trigonal Sn6CuAu3Ni2 in P-31m
functional: DFT-PBEsol
lowest zone-center optical phonon frequency (negative if imaginary): 46.26 1/cm